Compound & Symmetry & System & Theory & Remark & Result \\
\hline
antiperovskite SnCo₃C & - & no spin & DFT (LDA) & - & DOS near E_F (about ±0.2 eV) 1.144 states/eV per atom; E − E(FM start) 2.76 meV per Co atom \\
WHfN₂ & P6̄m2, hexagonal & +4.5% biaxial strain in the (0001) plane, other dimensions held & optB88-vdW & - & DOS near E_F (about ±0.2 eV) 0.338 states/eV per atom; average electron speed at the Fermi level 2.678 10⁵ m/s; ΔE vs. the undeformed cell 90.99 meV/atom; avg. in-plane stress (+ = tension) 26.59 GPa \\
Ga₂PSb & P4/mmm, tetragonal & on the lattice of In2PSb & revPBE & - & DOS near E_F (about ±0.2 eV) 0.670 states/eV per atom \\
Bi₂TiZrBr₂ & - & two-dimensional (2D) nanosheet & DFT-PBEsol & - & DOS near E_F (about ±0.2 eV) 0.653 states/eV per atom; highest spin magnetic moment among all atomic sites 0.001 μB \\
InAuSi & I4mm, tetragonal & - & revPBE & - & DOS near E_F (about ±0.2 eV) 0.420 states/eV per atom; average electron speed at the Fermi level 10.31 10⁵ m/s \\
Hf₃BC₂ & I4/mmm, tetragonal & - & DFT-PBE & - & DOS near E_F (about ±0.2 eV) 0.269 states/eV per atom; Hill shear modulus 148.4 GPa; VRH Young's modulus 361.3 GPa; C11 398.4 GPa; C12 142.8 GPa; C13 92.65 GPa \\
Ag5CuSn2 & Pmm2 & -0.5% uniaxial strain along [010] & DFT (r2SCAN) & - & DOS near E_F (about ±0.2 eV) 0.262 states/eV per atom; ΔE vs. the undeformed cell 0.113 meV/atom; uniaxial stress (+ tensile, − compressive) -0.384 GPa \\
SnHgF₆ & P4/mmm, tetragonal & - & PBE+D3(BJ) & - & DOS near E_F (about ±0.2 eV) 0.114 states/eV per atom \\
AgO & P42/mmc & - & DFT-PBE & - & DOS near E_F (about ±0.2 eV) 0.451 states/eV per atom; average electron speed at the Fermi level 3.528 10⁵ m/s \\
Cu₂AgCo₂ & C2/m, monoclinic & - & DFT-PBEsol & - & DOS near E_F (about ±0.2 eV) 0.953 states/eV per atom; spin polarisation in the vicinity of the Fermi level -66.74 %; highest spin magnetic moment among all atomic sites 1.624 μB \\
Si₅C₃Ge₂ & R3m, rhombohedral & - & PW91 & - & DOS near E_F (about ±0.2 eV) 0.229 states/eV per atom \\
Pt₂GeSi & P2₁/m, monoclinic & - & DFT (r2SCAN) & - & DOS near E_F (about ±0.2 eV) 0.226 states/eV per atom \\
Bi₂In₂Cu₃Co₃ & Pmm2, orthorhombic & - & DFT (r2SCAN) & - & DOS near E_F (about ±0.2 eV) 0.417 states/eV per atom; spin polarisation in the vicinity of the Fermi level -35.73 %; highest spin magnetic moment among all atomic sites 1.554 μB \\
PbFe2HfO6 & R32 & - & WC & - & DOS near E_F (about ±0.2 eV) 0.449 states/eV per atom; spin polarisation in the vicinity of the Fermi level -79.26 %; highest spin magnetic moment among all atomic sites 2.545 μB \\
Ta₂AsP & P6̄m2, hexagonal & - & DFT (r2SCAN) & - & DOS near E_F (about ±0.2 eV) 0.149 states/eV per atom \\
Zr2CN & R-3m & - & vdW-DF2 & - & DOS near E_F (about ±0.2 eV) 0.285 states/eV per atom; average electron speed at the Fermi level 7.424 10⁵ m/s \\
TaLaCa₂N₄ & I4̄m2, tetragonal & at 6 GPa & DFT-PBEsol & doubtful & DOS near E_F (about ±0.2 eV) 0.054 states/eV per atom \\
PbSn₂Si & P4̄m2, tetragonal & on the lattice of Sn2GeSi & DFT-PBEsol & doubtful & DOS near E_F (about ±0.2 eV) 0.075 states/eV per atom \\
PbSiGe₂ & R3m, rhombohedral & - & WC & - & DOS near E_F (about ±0.2 eV) 0.147 states/eV per atom \\
TiHf₄C₅ & Immm, orthorhombic & +1.6% biaxial strain in the (100) plane, other dimensions held & DFT-PBEsol & - & DOS near E_F (about ±0.2 eV) 0.149 states/eV per atom; ΔE vs. the undeformed cell 10.88 meV/atom; avg. in-plane stress (+ = tension) 9.412 GPa \\
ReWS₃Se & P3m1, trigonal & - & PBE+D3(BJ) & - & DOS near E_F (about ±0.2 eV) 0.480 states/eV per atom; spin polarisation in the vicinity of the Fermi level 15.86 %; highest spin magnetic moment among all atomic sites 0.415 μB \\
BaCoFeAs2 & I-4m2 & - & DFT-PBE & - & DOS near E_F (about ±0.2 eV) 0.566 states/eV per atom \\
NbSnS3Se & P3m1 & - & PW91 & - & DOS near E_F (about ±0.2 eV) 0.540 states/eV per atom \\
ZnCuO₂ & P4mm, tetragonal & - & DFT (LDA) & - & DOS near E_F (about ±0.2 eV) 0.221 states/eV per atom; average electron speed at the Fermi level 5.388 10⁵ m/s \\
PtIrSi₂ & Pmn2₁, orthorhombic & -2.25% uniaxial strain along [010] & DFT (LDA) & - & DOS near E_F (about ±0.2 eV) 0.131 states/eV per atom \\
Al₂CoIr & P4/mmm, tetragonal & - & DFT-PBEsol & - & DOS near E_F (about ±0.2 eV) 0.296 states/eV per atom; average electron speed at the Fermi level 4.173 10⁵ m/s; spin polarisation in the vicinity of the Fermi level 19.87 %; highest spin magnetic moment among all atomic sites 0.287 μB \\
Mo₂Zr₃N₅ & R3̄m, rhombohedral & at 4 GPa & WC & - & DOS near E_F (about ±0.2 eV) 0.483 states/eV per atom \\
MoTi₃N₂ & Imm2, orthorhombic & +1.5% uniaxial strain along [010], other dimensions held & DFT-PBEsol & - & DOS near E_F (about ±0.2 eV) 0.727 states/eV per atom; ΔE vs. the undeformed cell 3.057 meV/atom; uniaxial stress (+ tensile, − compressive) 5.245 GPa \\
L12 NiPt₃ & - & - & BLYP & - & DOS near E_F (about ±0.2 eV) 1.767 states/eV per atom; average electron speed at the Fermi level 2.915 10⁵ m/s; Hill shear modulus 56.35 GPa; VRH Young's modulus 154.2 GPa; C11 243.2 GPa; C12 170.0 GPa \\
BiSe₃ & P4/mmm, tetragonal & - & PBE+D3(BJ) & doubtful & DOS near E_F (about ±0.2 eV) 0.637 states/eV per atom; average electron speed at the Fermi level 8.938 10⁵ m/s \\
Zr₃NbSi₄ & Pmmm, orthorhombic & on the lattice of NbTi3Si4 & DFT (r2SCAN) & - & DOS near E_F (about ±0.2 eV) 0.476 states/eV per atom \\
AlBNP & Cm & - & r2SCAN+rVV10 & - & DOS near E_F (about ±0.2 eV) 0.088 states/eV per atom \\